## rutile SnO2 (P42/mnm), Al on Sn's site next to In on Sn's site, charge -1, spin 1/2, about Cs symmetry, nucleus: In with 6 O at 2.11 to 2.31 Å, part of the defect, 2.31 Å from the atom with the most spin
DD-PBE0 on HSE06 geometries results
NQCC of ¹¹⁵In: 168 MHz
site spin magnetisation (Voronoi-cell integration): -0.004 electrons